First-principles data

We ran PBEsol on a (001) film of Rh3Ni4 (about 12 Å thick ({100} on the underlying cubic axes), with Ru for the outermost Rh) and found that its mean nearest-neighbor separation is 2.495 Å, its vertical distance between the top and bottom atoms is 10.21 Å and its distance from a substituted site to the nearest host atom in the film is 2.495 Å.

We ran r²SCAN on the (101) surface of SrLa3Zn2 in P4/mmm (7.2 Å film) and found that its mean nearest-neighbor separation is 3.165 Å, its extent of the slab's atomic coordinates along the surface normal is 5.671 Å and its shortest nearest-neighbor distance is 3.045 Å.

We ran PBEsol on a (111)-oriented L12 DyAl₃ surface (4.9 Å slab) and found that its mean nearest-neighbor separation is 2.830 Å, its extent of the slab's atomic coordinates along the surface normal is 3.193 Å and its shortest nearest-neighbor distance is 2.769 Å.

We ran r²SCAN on a (110)-oriented Ca₂AuN surface in Cmcm (6.8 Å slab) and found that its mean nearest-neighbor separation is 2.412 Å, its extent of the slab's atomic coordinates along the surface normal is 5.540 Å and its shortest nearest-neighbor distance is 2.190 Å.

We ran HSE06 on the (110) surface of Cs2AgFeCl6 in Fm-3m (7.1 Å film) (remark: not the ground state) and found that its mean nearest-neighbor separation is 2.665 Å, its extent of the slab's atomic coordinates along the surface normal is 6.922 Å and its shortest nearest-neighbor distance is 2.244 Å.

When a (001)-oriented AuAl surface in P4/nmm (5.3 Å slab) is calculated with r²SCAN, the mean nearest-neighbor separation is 2.563 Å, the extent of the slab's atomic coordinates along the surface normal is 3.068 Å and the shortest nearest-neighbor distance is 2.563 Å.

When a (001)-oriented LiRuO₃ surface in Pnma (5.0 Å slab) is calculated with r²SCAN, the mean nearest-neighbor separation is 1.860 Å, the extent of the slab's atomic coordinates along the surface normal is 4.234 Å and the shortest nearest-neighbor distance is 1.749 Å.

We ran r²SCAN on a (101)-oriented NbPt₃Al₂ surface in P4/mmm (13.7 Å slab) and found that its mean nearest-neighbor separation is 2.613 Å, its extent of the slab's atomic coordinates along the surface normal is 13.14 Å and its shortest nearest-neighbor distance is 2.531 Å.

We ran r²SCAN on a (100)-oriented Ga₃NAsSb surface in Imm2 (3.7 Å slab) and found that its mean nearest-neighbor separation is 2.179 Å, its extent of the slab's atomic coordinates along the surface normal is 4.000 Å and its shortest nearest-neighbor distance is 1.842 Å.

When a (100) film of Ta₆Ru₅Rh (thickness ≈ 12 Å, indexed as {110} in the underlying tetragonal cell, Co substituted for the outermost Ru) is calculated with PBEsol, the mean nearest-neighbor separation is 2.543 Å, the vertical distance between the top and bottom atoms is 10.37 Å and the distance from a substituted site to the nearest host atom in the film is 2.383 Å.

When a (010) film of BaSi2 (about 8 Å thick, with Ca for the outermost Ba) is calculated with PBEsol, the mean nearest-neighbor separation is 2.603 Å, the vertical distance between the top and bottom atoms is 5.966 Å and the distance from a substituted site to the nearest host atom in the film is 2.979 Å.

We ran PBEsol on a (112̄0)-oriented Ir₃Zn surface in P6̄m2 (6.8 Å slab) and found that its mean nearest-neighbor separation is 2.572 Å, its extent of the slab's atomic coordinates along the surface normal is 5.531 Å and its shortest nearest-neighbor distance is 2.552 Å.

We ran PBEsol on a (100) film of Mg3Si2 (about 8 Å thick, with In for the outermost Mg) and found that its mean nearest-neighbor separation is 2.598 Å, its vertical distance between the top and bottom atoms is 6.995 Å and its distance from a substituted site to the nearest host atom in the film is 2.761 Å.

When the (11-20) surface of KRhSe2 in R-3m (9.6 Å film) is calculated with r²SCAN, the mean nearest-neighbor separation is 2.643 Å, the extent of the slab's atomic coordinates along the surface normal is 8.773 Å and the shortest nearest-neighbor distance is 2.367 Å.

When a (101)-oriented V₅Ir₄Pt surface in P4/mmm (10.7 Å slab) is calculated with r²SCAN, the mean nearest-neighbor separation is 2.498 Å, the extent of the slab's atomic coordinates along the surface normal is 10.01 Å and the shortest nearest-neighbor distance is 2.336 Å.

We ran HSE06 on the (001) surface of IrSbTe in P213 (12.8 Å film) and found that its mean nearest-neighbor separation is 2.591 Å, its extent of the slab's atomic coordinates along the surface normal is 11.18 Å and its shortest nearest-neighbor distance is 2.512 Å.